First-principles data

Q: What does PBE give for PdSeS(100) (Pca2₁, No. 29) (5.8 Å thick)?
A: The conduction band minimum below the vacuum level is 4.66 eV.

In experiments on GaP (cubic, F-43m), the electron affinity is 4 eV.
Task: estimate the PBEsol result for wurtzite GaP(101̄0) (10.0 Å thick).
Answer: conduction band minimum below the vacuum level 3.89 eV